First-principles data

At the r2SCAN meta-GGA level, Ti at the Σ13(431)[-111] symmetric tilt GB in bcc Mo (substituting for Mo, 0.99 solute atoms per nm²) (remark: the solute's site lies off the boundary plane) shows a min. Ti-Mo interatomic distance, d_min of 2.72 Å, a QTAIM (Bader) atomic charge of the Ti solute of 1.24 e and a GB expansion along the plane normal, referenced to the clean GB of 0.00 Å.